DFT results

Task: estimate the r2SCAN+rVV10 result for Hf₂AsTe₂ [R3̄m, rhombohedral].
Answer: ΔH_f -1.1 eV atom⁻¹

Task: estimate the HSE06 hybrid DFT result for CsBiInF₇ [Amm2, orthorhombic].
Answer: ΔH_f -2.6 eV atom⁻¹

Q: What does r2SCAN meta-GGA give for K₂HfCl₆ [P321, trigonal]?
A: The ΔH_f is -2.2 eV atom⁻¹.
In experiments on K2HfCl6 (Fm-3m), the formation enthalpy is -1957 kJ/mol (298 K).

Task: estimate the r2SCAN meta-GGA result for K3Y3Sb4 [I-43d].
Answer: ΔH_f -0.6 eV atom⁻¹

Q: What does r2SCAN+U give for Cs₂AgFeF₆ [Fm3̄m, cubic]?
A: The ΔH_f is -2.6 eV atom⁻¹.

Task: estimate the r2SCAN meta-GGA result for LiMgPtP [F4̄3m, cubic].
Answer: ΔH_f -0.6 eV atom⁻¹

Task: estimate the r2SCAN meta-GGA result for EuSc₂O₄ [Cmcm, orthorhombic].
Answer: ΔH_f -3.6 eV atom⁻¹

Q: What does r2SCAN meta-GGA give for Rb₂LiAlF₆ [R3̄m, rhombohedral]?
A: The ΔH_f is -3.5 eV atom⁻¹.